Calculated properties

Cl$_3$GeRb (Cmcm) | WC (remark: doubtful: it includes the strain energy of another functional's geometry) | relative total energy (R$\bar{3}$ phase taken as zero) -26.19 meV atom⁻¹